Calculated properties

| compound | system | method | remark | result |
|---|---|---|---|---|
| amorphous Ga-Zn oxide (Ga:Zn = 2:1) | O atom (bonded to 2 Ga and 2 Zn; to 2 Ga and 1 Zn without the defect; 3.42 Å from the defect) at an O vacancy holding one H (charge +1; as H on metal; the missing O was bonded to 3 Ga; nearest metals Ga at 1.9 Å, Ga at 2.4 Å, Ga at 2.6 Å, Ga at 3.0 Å and Zn at 3.3 Å) | HSE06 on r2SCAN geometries | such values missed their lab check; a learned potential made the glass; includes a lasting rearrangement of the glass | ¹⁷O QCC (C_Q) 4.42 MHz |
| elementary step *Al(Me-amd)I2 → *Al(Me-amd)I + *I on Al3Sc(111) (Al/Sc-terminated) | Me-amd: N,N'-dimethylacetamidinate | harmonic transition-state theory on optB88-vdW//rev-vdW-DF2 | the same calculation in rev-vdW-DF2 missed its lab check on barriers | log10 of the reverse rate constant in s⁻¹ at 300 °C, per site at unit coverages 9.0; log10 γ at 300 °C, γ = reaction probability per gas-surface collision 0.0 |
| 4H-SiC(0001) slab with every top-layer silicon atom terminated by one OH group | aniline adsorbed, 0.98 nm² supercell, gas pressure 10 Pa | transition-state theory on rev-vdW-DF2//r2SCAN+rVV10 | not checked against measurements; on the hexagonally stacked one of this polytype's two terraces | lg θeq for molecular adsorption at 250 °C, with no reactions considered -8.3 |
| amorphous HfO2 with 6.7×10¹⁴ OH/cm² | reaction [C2H5S]* + Hf(NMe2)4 → NMe2* + [C2H5S]Hf(NMe2)3 (Hf(NMe2)4 = tetrakis(dimethylamido)hafnium) at a full inhibitor layer of ethanethiol (bound by EtSH + OH* → C2H5S* + H2O; 3.3 per nm²), less one molecule per cell,, 1.19 nm² surface unit cell | r2SCAN+rVV10 | not checked against measurements; an unconfirmed saddle; one patch of a glass that a learned potential made | ETS − E(separated reactants) -0.59 eV; energy barrier with respect to the adsorbed state 0.66 eV |